First-principles data

When the Mo interstitial in monoclinic HfO₂ (P2₁/c, #14) (charge state -1, total spin 1/2, approximate point group C1) is calculated with DD-PBE0 on HSE06 geometries, the N↑ − N↓ summed over all Hf atoms is -0.07 electrons, the N↑ − N↓ summed over all Mo atoms is 0.89 electrons and the N↑ − N↓ summed over all O atoms is 0.18 electrons.